Calculated properties

At the r2SCAN level, tetragonal Ba₂AgZn₃In₄ (space group P4̄m2) shows a R at λ = 450 nm of 55 %, a R at λ = 550 nm of 54 %, a R at λ = 633 nm of 57 % and a R at λ = 650 nm of 58 %.
According to r2SCAN, orthorhombic Sc₅Rh₃ (space group Cmmm) has a R at λ = 450 nm of 46 %, a R at λ = 550 nm of 46 %, a R at λ = 633 nm of 52 % and a R at λ = 650 nm of 53 %.